Calculated properties

Compound & Space group & Case & Method & Remark & Result \\
\hline
Ag$_{2}$PbTe$_{3}$ (silver lead telluride) & Immm & (001) facet & the study of adsorption in HSE06+D4 (starting from r2SCAN+rVV10's structures) & - & adsorption energy of CO by HSE06+D4 -0.24 eV \\
Mo$_{2}$Be$_{3}$B$_{2}$ (molybdenum beryllium boride) & Cmmm & (010) facet & the study of adsorption in HSE06+D4 (starting from r2SCAN's structures) & on one of two sides that nearly tie & adsorption energy of CO by HSE06+D4 -1.36 eV \\
Ca$_{5}$Al$_{2}$Sb$_{6}$ (calcium aluminum antimonide) & Pbam & (110) facet, slab: large & the study of adsorption in HSE06+D4 (starting from r2SCAN's structures) & - & adsorption energy of CO by HSE06+D4 -1.07 eV \\
Cd2SnGeP4 & I-4 & (100) surface & the study of adsorption in HSE06+D4 (starting from r2SCAN+rVV10's structures) & - & adsorption energy of CO by HSE06+D4 -0.70 eV \\
Hf$_{7}$N$_{8}$ (hafnium nitride) & P$\bar{1}$ & (212) facet & the study of adsorption in HSE06+D4 (starting from r2SCAN's structures) & - & adsorption energy of CO by HSE06+D4 -1.26 eV \\
TaRuSb & F-43m & (110) surface & the study of adsorption in HSE06+D4 (starting from r2SCAN+rVV10's structures) & - & adsorption energy of CO by HSE06+D4 -2.42 eV \\
ordered ZnTe$_{0.5}$Se$_{0.5}$ (112) surface & P$\bar{4}$m2 & - & the study of adsorption in HSE06+D4 (starting from r2SCAN+rVV10's structures) & - & adsorption energy of CO by HSE06+D4 -0.40 eV \\
B4 zinc oxide (10$\bar{1}$0) surface & - & - & the study of adsorption in HSE06+D4 (starting from r2SCAN+U's structures) & - & adsorption energy of CO by HSE06+D4 -0.49 eV \\
SrYScTe$_{4}$ (strontium yttrium scandium telluride) & P2/m & (111) facet & the study of adsorption in HSE06+D4 (starting from r2SCAN's structures) & - & adsorption energy of CO by HSE06+D4 -0.78 eV \\
CdSnGeAsP & P1 & (001) surface & the study of adsorption in HSE06+D4 (starting from r2SCAN+rVV10's structures) & - & adsorption energy of CO by HSE06+D4 -0.32 eV \\
Ga$_{4}$GeSb$_{2}$Se (102) surface & I$\bar{4}$2m & - & the study of adsorption in HSE06+D4 (starting from r2SCAN+rVV10's structures) & - & adsorption energy of CO by HSE06+D4 -0.44 eV \\
Ca$_{2}$TiPt$_{7}$As$_{3}$ (calcium titanium platinum arsenide) & I$\bar{4}$m2 & (001) facet & the study of adsorption in HSE06+D4 (starting from r2SCAN's structures) & - & adsorption energy of CO by HSE06+D4 -1.93 eV \\
SnHgRb2Te4(100) slab & #121 & slab: large & the study of adsorption in HSE06+D4 (starting from r2SCAN+rVV10's structures) & - & adsorption energy of CO by HSE06+D4 -0.29 eV \\
Cs$_{3}$GeSe$_{3}$ (100) surface & C2/c & - & the study of adsorption in HSE06+D4 (starting from r2SCAN+rVV10's structures) & - & adsorption energy of CO by HSE06+D4 -0.33 eV \\
RbZnAuS$_{2}$ (rubidium zinc gold sulfide) & Cmme & (010) facet & the study of adsorption in HSE06+D4 (starting from r2SCAN+rVV10's structures) & - & adsorption energy of CO by HSE06+D4 -0.29 eV \\
Ag$_{6}$TcF$_{12}$ (silver technetium fluoride) & R$\bar{3}$ & (0001) facet & the study of adsorption in HSE06+D4 (starting from r2SCAN's structures) & - & adsorption energy of CO by HSE06+D4 -0.65 eV \\
KMgP & P4/nmm & (001) surface & the study of adsorption in HSE06+D4 (starting from r2SCAN+rVV10's structures) & - & adsorption energy of CO by HSE06+D4 -0.25 eV \\
Cs$_{2}$MnCl$_{4}$F$_{2}$ (101) surface & I4/mmm & - & the study of adsorption in HSE06+D4 (starting from r2SCAN's structures) & - & adsorption energy of CO by HSE06+D4 -0.21 eV \\
MgNi$_{6}$Si$_{4}$ (magnesium nickel silicide) & P$\bar{6}$m2 & (20$\bar{2}$1) facet & the study of adsorption in HSE06+D4 (starting from r2SCAN's structures) & - & adsorption energy of CO by HSE06+D4 -1.953 eV \\
Hf6PtAl2 & P-62m & (0001) surface & the study of adsorption in HSE06+D4 (starting from r2SCAN's structures) & on one of two sides that nearly tie & adsorption energy of CO by HSE06+D4 -3.198 eV \\
zinc-blende ZnS & F-43m & (110) surface & the study of adsorption in HSE06+D4 (starting from r2SCAN's structures) & - & adsorption energy of CO by HSE06+D4 -0.41 eV \\
Sr3Sn2O7 & Cmcm & (100) surface & the study of adsorption in HSE06+D4 (starting from r2SCAN+rVV10's structures) & - & adsorption energy of CO by HSE06+D4 -0.85 eV \\
SrCoGe$_{2}$O$_{6}$ (010) surface & C2/c & - & the study of adsorption in HSE06+D4 (starting from r2SCAN's structures) & - & adsorption energy of CO by HSE06+D4 -0.16 eV; adsorption energy of H2O by HSE06+D4 -0.82 eV; adsorption energy of CO less that of H2O by HSE06+D4 0.66 eV \\
Zr5Si3N & P63/mcm & (11-22) surface & the study of adsorption in HSE06+D4 (starting from r2SCAN's structures) & - & adsorption energy of CO by HSE06+D4 -3.02 eV \\
Ge$_{4}$Se$_{9}$ (010) surface & Pca2$_{1}$ & - & the study of adsorption in HSE06+D4 (starting from r2SCAN+rVV10's structures) & - & adsorption energy of CO by HSE06+D4 -0.37 eV \\
MnGa$_{2}$I$_{8}$ (manganese gallium iodide) & C2/m & (110) facet & the study of adsorption in HSE06+D4 (starting from r2SCAN's structures) & - & adsorption energy of CO by HSE06+D4 -0.10 eV \\
Hf$_{3}$SiC$_{2}$ (10$\bar{1}$0) surface & P6$_{3}$/mmc & - & the study of adsorption in HSE06+D4 (starting from r2SCAN's structures) & - & adsorption energy of CO by HSE06+D4 -1.68 eV \\
rubidium tetrafluoroferrate(III) & P4/mmm & (001) facet & the study of adsorption in HSE06+D4 (starting from r2SCAN's structures) & - & adsorption energy of CO by HSE06+D4 -0.20 eV \\
antimony thiophosphate (001) surface & P$\bar{1}$ & - & the study of adsorption in HSE06+D4 (starting from r2SCAN+rVV10's structures) & - & adsorption energy of CO by HSE06+D4 -0.14 eV \\
NaCu$_{3}$O$_{2}$ (sodium copper oxide) & Ibam & (010) facet & the study of adsorption in HSE06+D4 (starting from r2SCAN's structures) & - & adsorption energy of CO by HSE06+D4 -0.49 eV \\
B3 beryllium telluride (110) surface & - & slab: large & the study of adsorption in HSE06+D4 (starting from r2SCAN+rVV10's structures) & - & adsorption energy of CO by HSE06+D4 -0.90 eV \\
CaCd$_{2}$Sb$_{2}$ (calcium cadmium antimonide) & P$\bar{3}$m1 & (10$\bar{1}$1) facet & the study of adsorption in HSE06+D4 (starting from r2SCAN's structures) & - & adsorption energy of CO by HSE06+D4 -0.50 eV \\